Computed values

LaIrBr [P-3m1] / r2SCAN+rVV10 / average La Bader charge 1.75 e / average Ir Bader charge -1.02 e / average Br Bader charge -0.72 e